ordered Sr$_{0.5}$Ca$_{0.5}$Mg (C2/m) | DFT (r2SCAN) | DOS near E$_{F}$ (about ±0.4 eV) 0.811 states/eV per atom | highest Γ-point phonon frequency of the simulation cell 190.0 1/cm
Hf-Pd-Zn compound HfPd$_{3}$Zn$_{2}$ (P4/mmm) | optB86b-vdW+SOC | DOS near E$_{F}$ (about ±0.4 eV) 0.453 states/eV per atom
Mg-Gd-Y compound Mg$_{10}$GdY (C2/m) | hybrid DFT (HSE06) | DOS near E$_{F}$ (about ±0.4 eV) 0.457 states/eV per atom | spin polarization P close to the Fermi level -1.32 % | highest Γ-point phonon frequency of the simulation cell 247.2 1/cm | largest atomic spin magnetic moment 7.566 μ_B
A15 Mo$_{3}$Ge | DFT (LDA) | DOS near E$_{F}$ (about ±0.4 eV) 0.497 states/eV per atom
GeSn$_{2}$ (P3m1) | revTPSS | DOS near E$_{F}$ (about ±0.4 eV) 0.140 states/eV per atom
CuInSn (P42/mmc) | mBEEF | DOS near E$_{F}$ (about ±0.4 eV) 0.320 states/eV per atom
L12 CrNi3 (Pm-3m) | hybrid DFT (HSE06) | DOS near E$_{F}$ (about ±0.4 eV) 0.626 states/eV per atom | spin polarization P close to the Fermi level 12.36 % | largest atomic spin magnetic moment 3.216 μ_B
sodium scandium manganese selenide (Na$_{2}$ScMnSe$_{4}$) (P2/m) | hybrid DFT (HSE06) | DOS near E$_{F}$ (about ±0.4 eV) 0.155 states/eV per atom | spin polarization P close to the Fermi level 94.92 % | largest atomic spin magnetic moment 4.291 μ_B
ordered TiTaSe$_{0.25}$S$_{0.75}$ (I4mm) | r²SCAN+D3(BJ) | DOS near E$_{F}$ (about ±0.4 eV) 0.508 states/eV per atom | highest Γ-point phonon frequency of the simulation cell 363.4 1/cm | formation energy referenced to the P4/nmm phases of TiTaSe and TiTaS 3.761 meV atom⁻¹
Ta-Ir-Cu compound TaIr$_{2}$Cu (Immm) | optB88-vdW | DOS near E$_{F}$ (about ±0.4 eV) 0.539 states/eV per atom
hafnium vanadium nitride (HfV$_{2}$N$_{3}$) (P$\bar{6}$m2) | MS2 | DOS near E$_{F}$ (about ±0.4 eV) 0.367 states/eV per atom
Pd-Sn compound Pd$_{3}$Sn$_{4}$ (C2/m) | hybrid DFT (HSE06) | DOS near E$_{F}$ (about ±0.4 eV) 0.309 states/eV per atom
Ba$_{2}$NiSbO$_{6}$ (Fm$\bar{3}$m) | HSE12 | DOS near E$_{F}$ (about ±0.4 eV) 0.122 states/eV per atom
Sc-Ir-Cu-Ag compound Sc$_{6}$Ir$_{3}$Cu$_{2}$Ag (Immm) | DFT (LDA) | DOS near E$_{F}$ (about ±0.4 eV) 0.628 states/eV per atom
Hf2Mo2SSe5Te2 (Pm) | r²SCAN+rVV10 | DOS near E$_{F}$ (about ±0.4 eV) 0.531 states/eV per atom | formation energy referenced to the Pm phases of Mo$_{4}$SSe$_{5}$Te$_{2}$ and Hf$_{4}$SSe$_{5}$Te$_{2}$ 85.77 meV atom⁻¹
Mg3HgO4 (P4/nmm) | SOGGA | DOS near E$_{F}$ (about ±0.4 eV) 0.043 states/eV per atom
RuPtCuAl3 (I4/mmm) | LAK | DOS near E$_{F}$ (about ±0.4 eV) 0.219 states/eV per atom
LaNiO3 (R-3c) | r²SCAN+rVV10 | DOS near E$_{F}$ (about ±0.4 eV) 0.115 states/eV per atom | spin polarization P close to the Fermi level 92.06 % | largest atomic spin magnetic moment 1.000 μ_B
ordered Cd$_{0.75}$Hg$_{0.25}$TlCl (I$\bar{4}$2m) | DFT-PBEsol | DOS near E$_{F}$ (about ±0.4 eV) 0.099 states/eV per atom | highest Γ-point phonon frequency of the simulation cell 113.3 1/cm | formation energy referenced to the P4/nmm phases of HgTlCl and CdTlCl -4.355 meV atom⁻¹
vanadium tantalum tungsten germanide (V$_{2}$TaWGe$_{8}$) (P$\bar{1}$) | DFT (LDA) | DOS near E$_{F}$ (about ±0.4 eV) 0.371 states/eV per atom
ordered ZrAgAl$_{0.5}$Ga$_{0.5}$ (P$\bar{6}$m2) | r²SCAN+SOC | DOS near E$_{F}$ (about ±0.4 eV) 0.583 states/eV per atom
cobalt silicide (Co$_{3}$Si) (Pm$\bar{3}$m) | BLYP | DOS near E$_{F}$ (about ±0.4 eV) 1.609 states/eV per atom | spin polarization P close to the Fermi level -27.59 % | largest atomic spin magnetic moment 0.381 μ_B
CSi$_{13}$ (R3m) | DFT (r2SCAN) | DOS near E$_{F}$ (about ±0.4 eV) 0.039 states/eV per atom
Mg-Zn-Cd-Hg compound Mg$_{4}$ZnCd$_{3}$Hg$_{4}$ (P$\bar{4}$3m), at the lattice parameters of Mg$_{4}$ZnCd$_{3}$In$_{4}$ | HSEsol | DOS near E$_{F}$ (about ±0.4 eV) 0.335 states/eV per atom